- P on the Si site at the (114)[1-10] symmetric tilt grain boundary in C11b MoSi2, solute swapped for a Si atom 2.0 Å from the plane of the boundary, one per 0.81 nm² of boundary area: r2SCAN (remark: not checked against measurements) solute segregation energy, referenced to a substitutional site in bulk MoSi2 (negative values favour segregation) -0.39 eV